DFT results

crystal	case	theory	remark	log10 of the pre-exponential factor for the reaction from the adsorbed state in s⁻¹ at 250 °C	base-10 logarithm of the unimolecular rate constant from the adsorbed state in s⁻¹ at 250 °C
bare Ru(0001) surface	reaction HfCl4 → HfCl3* + Cl* at a full inhibitor layer of CF3C2H4SH (bound by CF3C2H4SH → C3H4SF3* + ½ H2; 5.7 per nm²), 1.57 nm² cell, gas at 10 Pa	transition-state theory on r²SCAN+rVV10	not checked against measurements; an inhibitor lifts off the surface, over an unknown barrier; from a constrained structure, not a true saddle; includes a rearrangement of the surface; the inhibitors move aside, over an unknown barrier; the top may be a constrained point on the way into the layer; with estimated vibrations	12.4	-17.0
NiSi(010) (bare, space group Pnma, shortest axis b)	reaction Ru(EtCp)2 → C14H17Ru* + H* (by C-H scission; Ru(EtCp)2 = bis(ethylcyclopentadienyl)ruthenium) at a full inhibitor layer of aniline (bound by aniline → C6H6N* + H*; 2.7 per nm²), less one molecule per cell,, 1.13 nm² cell, gas at 10 Pa	transition-state theory on r²SCAN+rVV10	not checked against measurements; crowded by its periodic images; the slab has a lower form; with estimated vibrations	13.0	0.9